Computed values

Measurements on SiO2 (amorphous) find an ionisation energy of 9.4 eV. Within PBE0@PBE, the (010) surface of SiO2 (space group Cc) (13.2 Å film) is found to have an ionization potential of 8.3 eV.

Within PBEsol, a (010)-oriented surface of Sr₂PdO₃ (space group Immm, No. 71) (t_film = 6.0 Å) is found to have a work function of 3.6 eV.

A 2D form of Ga₂TeSe (space group P6₃mc, No. 186) (4-layer) was studied in r2SCAN+D3(BJ), where its mean distance to the nearest neighbour equals 2.496 Å, its height between the outermost atoms equals 29.66 Å and its mean spacing of the layers equals 8.277 Å.

Within PBEsol, the Zn_Ga defect (site 3 of 3) in Ga₃Al₃N₅As (space group Cm, No. 8) (11.1% Zn-doped) (remark: doubtful) is found to have a density of states within about 0.4 eV of the Fermi level of 0.025 states/eV per atom.

Within PBEsol, the (11-20) surface of In2AlNP2 (space group P3m1) (5.8 Å film) is found to have an electron affinity of 4.5 eV.

NaLi₃F₄ (space group Pm3̄m, No. 221) was studied in PBE, where its highest zone-centre vibration of the computed cell equals 456.4 cm⁻¹ and its energy of mixing from LiF and NaF in the Fm-3m structure equals 70.93 meV/atom.

A (112̄0)-oriented surface of Ga₂Al₂C₃ (space group R3̄m, No. 166) (t_film = 5.0 Å) was studied in PET-MAD-S 1.6 (machine-learned potential), where its surface energy equals 1.9 J/m2.

A (010)-oriented surface of YScInN₃ (space group Imm2, No. 44) (t_film = 4.7 Å) was studied in PBE, where its electron affinity equals 2.5 eV.

SrEuSi2Ge2 (space group Imm2) was studied in PET-OMat-S (machine-learned potential), where its transverse speed of sound in a polycrystal equals 2.032 km/s and its elastic Debye temperature equals 236.5 K.

A neutral Na vacancy in NaFeO2 (space group C2/m) (32-atom cell, from the pure elements) was studied in SCAN (remark: doubtful: it includes the strain energy of another functional's geometry), where its formation energy equals 2.8 eV.

The neutral V_P defect in Al₃PAs₂ (space group Cc, No. 9) (calculated in a cell of 36 atoms) was studied in PBE (remark: doubtful: the moment doesn't fit the electron count, so bands are partly filled on this k-mesh), where its net spin moment of the cell equals 0.658 μB and its largest spin moment on one atom equals 0.033 μB.

A (100)-oriented surface of ZrTiCoSi₂ (space group I4̄m2, No. 119) (t_film = 5.7 Å) was studied in r²SCAN, where its magnetic moment equals 0.4 μB/atom.